Calculated properties

| Compound | Method | Remark | Eth (thermochemical, 0 K) [eV] |
|---|---|---|---|
| gas-phase reaction e + SnCl3(NiPr2) → SnCl3 + NiPr2⁺ + 2e with rearrangement of the cation | B2GP-PLYP-D3(BJ)//ωB97X-D3(BJ) | not checked against measurements | 7.66 |
| gas-phase dissociative ionization e⁻ + Co(MeCp)(CO) → Co(MeCp)⁺ + CO + 2 e⁻ | ωB97M-V//ωB97X-D3(BJ) | not checked against measurements | 8.37 |
| gas-phase dissociative electron attachment e⁻ + GeCl(NMe2)2 → Ge(NMe2)2⁻ + Cl | ωB97M-V//ωB97X-D3(BJ) | not checked against measurements | 2.17 |
| the gas-phase dissociative electron attachment e⁻ + AsMe2(iPr) → AsMe2⁻ + iPr | PBE0-D3(BJ)//ωB97X-D3(BJ) | not checked against measurements | 1.85 |